Calculated properties

compound  space group  system  functional  remark  result
extra Ag atom in amorphous hydrogenated SiC (SiC:H) containing 42% H  -  charge +1, mean over cells  r2SCAN+rVV10 on r2SCAN geometries  not checked against measurements; the glass is a bond-switching model  barrier to migrate 10 Å from its lowest site 0.79 eV
beryllium telluride  F-43m  in tension along [100], other stresses relaxed  DFT (r2SCAN)  -  distance between the Be-Te neighbours that the load stretches most (at 12.5% tensile strain) 2.519 Å; distance between the Be-Te neighbours that the load stretches most (at 15% tensile strain) 2.537 Å; distance between the Be-Te neighbours that the load stretches most (at 17.5% tensile strain) 2.556 Å; distance between the Be-Te neighbours that the load stretches most (at 20% tensile strain) 2.576 Å; distance between the Be-Te neighbours that the load stretches most (at 22.5% tensile strain) 2.598 Å; distance between the Be-Te neighbours that the load stretches most (at 25% tensile strain) 2.620 Å
Sc at a symmetric tilt GB (Σ11, GB plane (332), rotation axis [1-10]) in Mo (bcc)  -  substituting for Mo, 1.07 solute atoms per nm²  DFT (r2SCAN)  -  shortest Sc-Mo distance 2.80 Å; Bader charge of the Sc solute 1.44 e; expansion normal to the boundary, relative to the clean one 0.02 Å
an O vacancy near the interface of SiO2 on relaxed Si0.25Ge0.75(001)  -  2.9 Å into the amorphous SiO2 from interface 2, at a site bonded to 2 Si  hybrid DFT (HSE06)  one site in one model  net spin moment (charge state +1) 1 μB; shortest distance across the vacancy, Si-Si (charge state +1) 3.81 Å; largest Hirshfeld spin of one atom, on Si (charge state +1) 0.64 μB
diamond-cubic germanium  Fd-3m  pair made of an interstitial fluorine atom and an interstitial oxygen atom, at the measured lattice, charge -1, Cs symmetry, atom: the defect's O, with 2 Ge as neighbours  DFT (r2SCAN)  the cell may be too small  on-site force constant (stiffest axis, with all other atoms held) 35.8 eV/Å²; on-site force constant (middle axis, with all other atoms held) 10.2 eV/Å²; on-site force constant (softest axis, with all other atoms held) 0.87 eV/Å²
chlorinated (-111) facet of m-HfO2 carrying 9.2 Cl per square nanometre  -  reaction Hf* + 4 Cl* + 4 CH3SH(g) → Hf vacancy + Hf(SCH3)4(g) + 4 HCl(g) at a top Hf atom (originally bonded to 4 O and 3 Cl), 1.31 nm² cell  r2SCAN+rVV10  this method missed its lab check on which materials etch; includes the strain of a crowded layer; may include a rearrangement of the surface  overall reaction energy per atom removed 4.37 eV
a-Al2O3 surface at a coverage of 7.2 OH/nm²  -  gain peak (mostly the bend of OH bonded to two Al; the lower in wavenumber of 2 such) in the infrared difference spectrum (after less before, reacting groups only, field normal to the surface, 20 cm-1 line width) of the step O-H* + HfCl4 → O-HfCl3* + HCl, 1.1 nm² cell  r2SCAN+rVV10  not checked against measurements; one small patch, and a learned potential made the glass; other bonds also changed, which the equation doesn't show; the product may have lower forms  infrared intensity gained (per cell, as that of one line of the same height) 15 km/mol
antipolar orthorhombic (Pbca) HfO2 with C on 3.12% of the anion sites and compensating vacancies on 3.12% of the O sites  -  stress-free, Hf32C2O60 cell  DFT (PBEsol)  not checked against measurements  shortest edge of the pseudocubic cell 5.020 Å; middle edge of the pseudocubic cell 5.069 Å; longest edge of the pseudocubic cell 5.196 Å
TS of the protolysis SiCl(CH3)3(g) + CH3SH(g) → Si(CH3)3(SCH3)(g) + HCl(g)  -  singlet path  ωB97X-D3(BJ)  -  magnitude of the imaginary frequency 150 cm-1; total Hirshfeld charge on the first reactant's atoms -0.33 e
dehydrated amorphous SiO2 with strained, exposed Si sites and 1.4 free OH/nm²  -  C atom (bonded to H, 2 C and Hf; one of 10 alike) of intact adsorbed HfCp2Me2, coverage 0.69 per nm²  PBEsol ΔSCF on r2SCAN+rVV10 geometries  not checked against measurements; one small patch, and a learned potential made the glass; the surface is metastable, as it has a lower form; partly dissociated, with a bond stretched by over 18%; at best metastable, as a reacted form is lower  core-level C 1s binding-energy shift (relative to C bonded to H, 2 C and Hf in gaseous HfCp2Me2) 1.26 eV
wurtzite gallium(III) nitride  -  pair made of boron substituting for gallium and beryllium substituting for gallium, charge 0, spin 1/2, about Cs symmetry, nucleus: N with 1 B at 1.67 Å and 3 Ga at 1.98 to 2.00 Å, 2.51 Å from the atom with the most spin  hybrid DFT (HSE06)  -  net p spin on the atom (in its PAW sphere) 0.061 electrons
a-GaZnO (Ga:Zn = 1:2)  -  O atom (bonded to 1 Ga and 2 Zn at 1.83 to 1.92 Å), defect-free, quenched sample 5  HSE06 on r2SCAN geometries  such values missed their lab check; a learned potential made the glass  quadrupole coupling C_Q of ¹⁷O 3.94 MHz
clean bixbyite In2O3(111) surface  -  C atom (bonded to H and 2 C; one of 5 alike) of intact adsorbed aniline, coverage 0.56 per nm²  HSE06 ΔSCF on r2SCAN+rVV10 geometries  not checked against measurements  core-level C 1s binding-energy shift (relative to C bonded to H and 2 C in gaseous aniline, a mean over 5 such atoms) 0.44 eV
silicon carbide  P63mc  Li interstitial at a 1SSF(4,2) on (0001), 6H polytype, Zhdanov numbers counted towards the Si face, charge +1  PBEsol on r2SCAN geometries  not checked against measurements  segregation energy (on the lowest site near the fault's middle, negative if bound, from the side of the polar fault on which the guest's energy is lower) 0.000 eV
rutile MgF2  P42/mnm  Pb on Mg's site  hybrid DFT (HSE06)  -  distance from the Pb atom to its nearest neighbour, F (charge +2) 2.04 Å; displacement of the Pb atom from the lattice site (charge +2) 0.00 Å; distance from the Pb atom to its nearest neighbour, F (charge +1) 2.17 Å; displacement of the Pb atom from the lattice site (charge +1) 0.02 Å; distance from the Pb atom to its nearest neighbour, F (charge 0) 2.28 Å; displacement of the Pb atom from the lattice site (charge 0) 0.21 Å
Ti3SiC2  P63/mmc  Li migration by the vacancy mechanism, on Si's site, paired with a vacancy of Si  PBEsol on r2SCAN geometries  the same calculation in r2SCAN missed its lab check  activation energy of diffusion at a fixed vacancy concentration 0.91 eV